Crystal; Symmetry; System; Functional; Remark; Result; expt.
C1 Li1 Na1 O3; C2/m; -; GGA-PBE; doubtful; directionally averaged hole effective mass (harmonic mean) 2.459 m_e; -
rock-salt MgO(110) surface; -; film 19.3 angstroms in thickness; r²SCAN+D4; -; EA 2.10 eV; MgO (rocksalt, Fm-3m): electron affinity 0.85 eV (300 K)
MgCd3Hg2Zn2Te8; C2; -; PET-OMat-S+D3(BJ) (machine-learned potential); -; bulk modulus B 41 GPa; -
α-LiSiNO(100) surface; -; film 7.8 angstroms in thickness; HSE06@PBE; -; calculated smallest valence-to-conduction band gap at the same k-point 5.012 eV; -
Pt1 Te1; P6₃/mmc; -; GGA-PBEsol; -; calculated E_g 0.00 eV; Pt1 Te1 (orthorhombic): band gap 0 eV (a metal, no gap)
SnSi2Ge3; I-4m2; -; GGA-PBE; doubtful: the gap is so narrow that the bands may be inverted; directionally averaged hole effective mass (harmonic mean) 0.077 m_e; -
Cd12 S9 Se2 Te1; P31m; -; LAK; -; electron effective mass m* 0.16 m_e; -
ordered Bi₂Se₀.₅Te₂.₅; P2/m; two-dimensional crystal, 1-layer slab; PBE+D3(BJ); -; ionization potential 5.34 eV; -